Simulation summary

We ran r2SCAN meta-GGA on indium scandium nitride (In5ScN6) (P31m, trigonal) and found that its effective mass of electrons is 0.15 m₀.
When cubic BaTiO3 (Pm-3m) (+4.5% uniaxial strain along [001], other dimensions held) is calculated with GGA-PBEsol, the effective mass of electrons is 0.59 m₀. Measurements on BaTiO3 (P4mm) find an electron mass of 6.5 m_e (n-type).
We ran DFT-LDA on Sn4S5Se3 (R3m) and found that its effective mass of electrons is 0.31 m₀.
When tantalum vanadium oxide (Ta3VO10) (Pm, monoclinic) is calculated with optB88-vdW (remark: doubtful), the effective mass of electrons is 2.46 m₀.
We ran r2SCAN meta-GGA on NaAgGeS3 (P2_1, monoclinic) and found that its effective mass of electrons is 0.32 m₀.
When RbAlSiO4 (P63) is calculated with r2SCAN meta-GGA, the effective mass of electrons is 0.47 m₀.
When lead titanium tin oxide (Pb2TiSnO6) (I4/m, tetragonal) is calculated with GGA-PBE, the effective mass of electrons is 0.38 m₀.
We ran r2SCAN meta-GGA on BaSrTi2O6 (Fm-3m) (+1% uniaxial strain along [110], other dimensions held) and found that its effective mass of electrons is 0.63 m₀.
We ran r2SCAN meta-GGA on K3SbS4 (I-43m, cubic) and found that its effective mass of electrons is 0.62 m₀.
When intermetallic FeGa3 (P4_2/mnm, tetragonal) is calculated with GGA-PBEsol, the effective mass of electrons is 0.89 m₀.
We ran r2SCAN meta-GGA on cubic AlSb (remark: doubtful: the k-points may have missed a band edge, or a crossing of bands) and found that its effective mass of electrons is 0.34 m₀. In experiments on AlSb (F-43m), the electron mass is 0.3 m_e (approximate).
We ran PBE+D4 on cubic KCdF3 (Pm-3m) and found that its effective mass of electrons is 0.45 m₀.